Simulation summary

Calculations on Ga5AsSb4 (I-4) with DFT-LDA yield a formation energy of -0.2 eV/atom. With rVV10, we obtain for C3H5N9 (P-1) (at 3 GPa) a calculated smallest direct gap of 2.905 eV. Calculations on IrRhPt₄Al₈ (P2/m, no. 10) with optPBE-vdW yield a volume of 16 Å³/atom. With CHGNet 0.3.0 (machine-learned potential), we obtain for LaAu₂Li₂ (I4/mmm, no. 139) (ε_biax = +0.8% in the (001) plane) (remark: doubtful: it relaxed to a cell whose proportions differ from the given one's by over 8%) a volume of 21 Å³/atom. With GGA-PBEsol, we obtain for LaAuPb (P63mc) (+1.5% shear strain between [1-100] and [0001]) a lowest optical phonon at the zone centre (negative if imaginary) of 55.31 cm⁻¹. With r²SCAN, we obtain for LuCo3CuC (P6/mmm) (+1.6% uniaxial strain along [0001]) a mean transverse strain of -0.404 %. With r²SCAN, we obtain for TiNb₂Mn₃ (P4/mmm, no. 123) (under uniaxial strain of +1.2% in the [001] direction) a volume of 14 Å³/atom. With GGA-PBEsol, we obtain for Ti₆Y₂N (P3̄m1, no. 164) a volume of 18 Å³/atom.